1. Bi3TeSe3(010) in P2_1/m, film thickness 8.1 Å: DFT-HSE06 calculated bandgap energy 0.90 eV
2. In3Sn in I4/mmm, (100) surface, 9.4 Å film: optPBE-vdW calculated bandgap energy 0.00 eV
3. SnZnS2 in Cm, 2D slab, 2 layers thick: DFT (LDA) calculated bandgap energy 1.68 eV
4. Pt4Ni3PdAu4Ga4 in I4mm: DFT-HSE06 calculated bandgap energy 0.00 eV
5. InAl2NP2 in I-4m2, (100) surface, 5.6 Å film: DFT-HSE06 calculated bandgap energy 0.71 eV
6. AlTiSiN in P63mc, (10-10) surface, 7.4 Å film: DFT-PBEsol (remark: doubtful: a label or description may not fit the structure that was computed) calculated bandgap energy 0.00 eV
7. LuRe2 in P63/mmc: DFT-HSE06 calculated bandgap energy 0.00 eV
8. Cr3CN in Cmcm, (110) surface, 10.5 Å film: HISS calculated bandgap energy 0.00 eV
9. La3Ni2N3P2 in I4/mmm: HSE03 calculated bandgap energy 0.00 eV
10. YNbSn(100) in P4/nmm, film thickness 8.3 Å: HISS calculated bandgap energy 0.00 eV
11. discandium carbide (Sc2C) in R-3m, (11-20) facet, film thickness 13.2 Å: DFT-r2SCAN calculated bandgap energy 0.00 eV
12. TiVMo2N4 in P3m1: AM05 calculated bandgap energy 0.00 eV
13. RbNaPb2As2(11-20) in P3m1, film thickness 4.3 Å: DFT-r2SCAN calculated bandgap energy 0.94 eV
14. NaGdSe2(11-20) in R-3m, film thickness 8.3 Å: DFT-HSE06 calculated bandgap energy 2.66 eV
15. Ag2HgSnS3Te in Cm, (010) surface, 4.1 Å film: BEEF-vdW calculated bandgap energy 0.90 eV
16. Y2GaSi2, (100) film, about 8 Å thick (on the ordered crystal's own axes), with Lu for the outermost Y: DFT-r2SCAN calculated bandgap energy 0.00 eV
17. LiCu3AgZn4 in Imm2: DFT-HSE06 calculated bandgap energy 0.00 eV
18. VSnPt2Se8 in C2/m, 2D slab, 2 layers thick: DFT-HSE06 calculated bandgap energy 0.76 eV
19. AgGeSiP3 in Cm: DFT-HSE06 (remark: doubtful) calculated bandgap energy 0.34 eV
20. Ag4Cl2IBr in I-4: HSE12s calculated bandgap energy 2.77 eV
21. RuRh4Al5(110) in P4/mmm, film thickness 4.2 Å: HSE12 calculated bandgap energy 0.00 eV
22. Fe3Ir(100) in Pmmn, film thickness 4.0 Å: DFT-HSE06 calculated bandgap energy 0.00 eV
23. FePdNi in I4mm: DFT (LDA) calculated bandgap energy 0.00 eV
24. Co2Ag2Cu in C2/m, (001) surface, 11.0 Å film: HSE12s calculated bandgap energy 0.00 eV
25. ScTi2Ru3 in P4/mmm: HISS calculated bandgap energy 0.00 eV
26. Ti4SiC2S in P-6m2: HSEsol calculated bandgap energy 0.00 eV
27. Pd2CuSn4(10-11) in R-3m, film thickness 11.0 Å: DFT-r2SCAN calculated bandgap energy 0.00 eV
28. Sn2Se3 in R-3m, sheet, 1 layer: r²SCAN+D3(BJ) calculated bandgap energy 0.00 eV
29. rock-salt strontium polonide: DFT-HSE06 calculated bandgap energy 2.25 eV
30. YFe4As2 in P42/mnm, (100) surface, 10.7 Å film: HISS calculated bandgap energy 0.00 eV
31. Co2CuAl3 in P4/mmm, (110) surface, 4.0 Å film: DFT-HSE06 calculated bandgap energy 0.00 eV
32. Mn3Ga2Al in P2/m: PBEsol+DMFT calculated bandgap energy 0.00 eV